a-InGaZnO₄ (cooling rate 270 K/ps), O atom (bonded to 1 In and 2 Ga; 3.58 Å from the defect) at an O vacancy holding two H (charge 0; as two H on metals; the missing O was bonded to 2 In and 2 Zn; nearest metals Zn at 1.8 Å, Zn at 2.0 Å, In at 2.2 Å, Ga at 3.4 Å and Ga at 3.5 Å); LAK on r²SCAN geometries (remark: such values missed their lab check; a learned potential made the glass; includes a lasting rearrangement of the glass); ¹⁷O C_Q 3.96 MHz